Simulation summary

wurtzite gallium(III) nitride in P6₃mc, vacancy-In pair (Va(N)–In(Ga)), charge +2, spin 1/2, about Cs symmetry, nucleus: Ga with 4 N at 1.94 to 1.95 Å, 3.29 Å from the atom with the most spin, mean of 2 alike
functional: PBEsol on HSE06 geometries
remark: the sign means little, as η is near 1
quadrupole coupling eQVzz/h of ⁶⁹Ga: 5.31 MHz

beta-gallia in C2/m, Li-Fe pair (Li(Ga)–Fe(Ga)), charge -1, spin 2, on the Ga site with 4 O at a mean 1.84 Å and the Ga site with 6 O at a mean 2.00 Å, about C1 symmetry, nucleus: Ga with 6 O at 1.93 to 2.07 Å, 3.03 Å from the atom with the most spin
functional: DD-PBE0 on HSE06 geometries
quadrupole coupling eQVzz/h of ⁶⁹Ga: 19.4 MHz
net spin on the atom (in its Voronoi cell): 0.007 electrons